RbIF<sub>6</sub> (space group R-3m, #166) by DFT-HSE06 -> lowest photon energy hν with α ≥ 10 μm⁻¹ 5.109 eV, reflectance (589 nm) 5.686 %, optical constant n at 589 nm 1.626, Im(ñ) at 589 nm 0.000, optical constant n at 193 nm 0.768, Im(ñ) at 193 nm 0.009
Cd3MnS3Se (space group Amm2) by DFT-r2SCAN -> lowest photon energy hν with α ≥ 10 μm⁻¹ 3.110 eV, reflectance (589 nm) 19.64 %, optical constant n at 589 nm 2.579, Im(ñ) at 589 nm 0.163, optical constant n at 193 nm 2.083, Im(ñ) at 193 nm 1.464
rubidium barium phosphide (RbBaP) (space group F-43m, #216), in the KBaP lattice by WC -> lowest photon energy hν with α ≥ 10 μm⁻¹ 1.920 eV, reflectance (589 nm) 33.60 %, optical constant n at 589 nm 3.536, Im(ñ) at 589 nm 0.853, optical constant n at 193 nm 1.045, Im(ñ) at 193 nm 1.755
CsCl-type SrTe by rMGGAC -> lowest photon energy hν with α ≥ 10 μm⁻¹ 2.562 eV, reflectance (589 nm) 22.70 %, optical constant n at 589 nm 2.820, Im(ñ) at 589 nm 0.006, optical constant n at 193 nm 1.620, Im(ñ) at 193 nm 1.937; vs measured: SrTe (Fm-3m): refractive index 2.408 (at 589 nm)
BaGe<sub>3</sub>Te<sub>4</sub> (space group Pm, #6) by revTPSS -> lowest photon energy hν with α ≥ 10 μm⁻¹ 1.154 eV, reflectance (589 nm) 46.41 %, optical constant n at 589 nm 4.215, Im(ñ) at 589 nm 2.065, optical constant n at 193 nm 1.125, Im(ñ) at 193 nm 1.906
Cu<sub>2</sub>SrSiSe<sub>4</sub> (space group I222, #23) by DFT-PBEsol -> lowest photon energy hν with α ≥ 10 μm⁻¹ 1.992 eV, reflectance (589 nm) 33.38 %, optical constant n at 589 nm 3.616, Im(ñ) at 589 nm 0.637, optical constant n at 193 nm 1.826, Im(ñ) at 193 nm 2.269
scandium indium nitride (Sc<sub>4</sub>In<sub>3</sub>N<sub>7</sub>) (space group I4/mmm, #139), 6 GPa by DFT-r2SCAN -> lowest photon energy hν with α ≥ 10 μm⁻¹ 3.054 eV, reflectance (589 nm) 27.21 %, optical constant n at 589 nm 3.161, Im(ñ) at 589 nm 0.238, optical constant n at 193 nm 2.314, Im(ñ) at 193 nm 1.665
yttrium scandium oxide (YScO<sub>3</sub>) (space group Pnma, #62), under uniaxial strain of +1.5% in the [100] direction by SCAN -> lowest photon energy hν with α ≥ 10 μm⁻¹ 5.377 eV, reflectance (589 nm) 12.96 %, optical constant n at 589 nm 2.125, Im(ñ) at 589 nm 0.000, optical constant n at 193 nm 2.829, Im(ñ) at 193 nm 0.989
brownmillerite In<sub>2</sub>Ba<sub>2</sub>O<sub>5</sub> by DFT-HSE06 -> lowest photon energy hν with α ≥ 10 μm⁻¹ 4.006 eV, reflectance (589 nm) 11.54 %, optical constant n at 589 nm 2.029, Im(ñ) at 589 nm 0.000, optical constant n at 193 nm 2.101, Im(ñ) at 193 nm 0.446
ordered SnCdS<sub>1.5</sub>Se<sub>0.5</sub> (space group Pmm2, #25) by DFT-HSE06 -> lowest photon energy hν with α ≥ 10 μm⁻¹ 2.293 eV, reflectance (589 nm) 25.68 %, optical constant n at 589 nm 3.024, Im(ñ) at 589 nm 0.286, optical constant n at 193 nm 1.818, Im(ñ) at 193 nm 1.988
PSeCl (space group P2<sub>1</sub>/m, #11), in the AsSeCl lattice by HSE06+D3(BJ) -> lowest photon energy hν with α ≥ 10 μm⁻¹ 2.677 eV, reflectance (589 nm) 28.66 %, optical constant n at 589 nm 3.298, Im(ñ) at 589 nm 0.143, optical constant n at 193 nm 1.463, Im(ñ) at 193 nm 1.969
chromium silicide (CrSi<sub>2</sub>) (space group Fddd, #70), sheared by +1.12% between the [010] and [100] axes by mBJ -> lowest photon energy hν with α ≥ 10 μm⁻¹ 0.915 eV, reflectance (589 nm) 50.08 %, optical constant n at 589 nm 4.342, Im(ñ) at 589 nm 2.501, optical constant n at 193 nm 2.351, Im(ñ) at 193 nm 3.939; vs measured: CrSi2 (P6222): refractive index 0.314 (at 112.7 nm, polycrystalline film, synchrotron ellipsometry)
orthorhombic SnSe (space group Pnma, #62), sheared by +1.2% between the [100] and [010] axes by DFT-HSE06 -> lowest photon energy hν with α ≥ 10 μm⁻¹ 1.778 eV, reflectance (589 nm) 46.08 %, optical constant n at 589 nm 4.981, Im(ñ) at 589 nm 1.086, optical constant n at 193 nm 1.220, Im(ñ) at 193 nm 2.480; vs measured: unstrained SnSe (Pnma): refractive index 3.8 (at 589 nm)
ordered Mg<sub>0.25</sub>Cd<sub>0.5</sub>Hg<sub>0.25</sub>S (space group I-42m, #121) by rMS-RPBEl -> lowest photon energy hν with α ≥ 10 μm⁻¹ 2.806 eV, reflectance (589 nm) 19.99 %, optical constant n at 589 nm 2.589, Im(ñ) at 589 nm 0.250, optical constant n at 193 nm 2.307, Im(ñ) at 193 nm 1.498
Ga<sub>7</sub>P<sub>2</sub>As<sub>3</sub>Sb<sub>2</sub> (space group Cm, #8), 1 GPa by DFT-r2SCAN -> lowest photon energy hν with α ≥ 10 μm⁻¹ 2.130 eV, reflectance (589 nm) 38.36 %, optical constant n at 589 nm 4.207, Im(ñ) at 589 nm 0.434, optical constant n at 193 nm 1.222, Im(ñ) at 193 nm 2.682
CuAgSr<sub>2</sub>S<sub>2</sub>F<sub>2</sub> (space group P-4m2, #115) by DFT-r2SCAN -> lowest photon energy hν with α ≥ 10 μm⁻¹ 3.604 eV, reflectance (589 nm) 17.59 %, optical constant n at 589 nm 2.438, Im(ñ) at 589 nm 0.112, optical constant n at 193 nm 2.029, Im(ñ) at 193 nm 1.221
Al<sub>4</sub>CO<sub>4</sub> (space group Cmc2<sub>1</sub>, #36) by DFT-r2SCAN -> lowest photon energy hν with α ≥ 10 μm⁻¹ 5.669 eV, reflectance (589 nm) 8.332 %, optical constant n at 589 nm 1.812, Im(ñ) at 589 nm 0.000, optical constant n at 193 nm 2.276, Im(ñ) at 193 nm 0.397; vs measured: Al4CO4 (orthorhombic): refractive index 2.01 (at 589 nm, greatest principal value)
potassium palladium sulfide (K<sub>2</sub>PdS<sub>2</sub>) (space group Cmc2<sub>1</sub>, #36) by revPBE0 -> lowest photon energy hν with α ≥ 10 μm⁻¹ 3.892 eV, reflectance (589 nm) 14.50 %, optical constant n at 589 nm 2.230, Im(ñ) at 589 nm 0.000, optical constant n at 193 nm 2.173, Im(ñ) at 193 nm 0.888
CaSiP2O8 (space group C2/c) by DFT-r2SCAN -> lowest photon energy hν with α ≥ 10 μm⁻¹ 8.002 eV, reflectance (589 nm) 6.383 %, optical constant n at 589 nm 1.676, Im(ñ) at 589 nm 0.000, optical constant n at 193 nm 1.866, Im(ñ) at 193 nm 0.000
Zn<sub>3</sub>Se<sub>2</sub>Te (space group I-4m2, #119), under uniaxial strain of +3% in the [100] direction by DFT-PBEsol -> lowest photon energy hν with α ≥ 10 μm⁻¹ 2.425 eV, reflectance (589 nm) 28.51 %, optical constant n at 589 nm 3.268, Im(ñ) at 589 nm 0.260, optical constant n at 193 nm 1.796, Im(ñ) at 193 nm 2.322
YbFCl (space group P4/nmm, #129), 3 GPa by DFT-PBEsol -> lowest photon energy hν with α ≥ 10 μm⁻¹ 7.131 eV, reflectance (589 nm) 9.997 %, optical constant n at 589 nm 1.925, Im(ñ) at 589 nm 0.000, optical constant n at 193 nm 2.347, Im(ñ) at 193 nm 0.013
LiLuH4 (space group I41/a) by DFT-r2SCAN -> lowest photon energy hν with α ≥ 10 μm⁻¹ 3.526 eV, reflectance (589 nm) 13.93 %, optical constant n at 589 nm 2.191, Im(ñ) at 589 nm 0.000, optical constant n at 193 nm 2.053, Im(ñ) at 193 nm 0.987
Cs2InH4F (space group P4/mmm) by DFT-r2SCAN -> lowest photon energy hν with α ≥ 10 μm⁻¹ 4.313 eV, reflectance (589 nm) 7.746 %, optical constant n at 589 nm 1.771, Im(ñ) at 589 nm 0.005, optical constant n at 193 nm 1.688, Im(ñ) at 193 nm 0.817
HgAg<sub>2</sub>SiS<sub>4</sub> (space group Pmn2<sub>1</sub>, #31), -3% biaxial strain parallel to (001) by GW (G0W0@PBEsol) -> lowest photon energy hν with α ≥ 10 μm⁻¹ 2.756 eV, reflectance (589 nm) 23.32 %, optical constant n at 589 nm 2.861, Im(ñ) at 589 nm 0.127, optical constant n at 193 nm 2.340, Im(ñ) at 193 nm 1.573